According to r2SCAN+D3(BJ), Hf₄ZrSSe₉ (Cm, no. 8) has a formation energy of -1.60 eV atom⁻¹.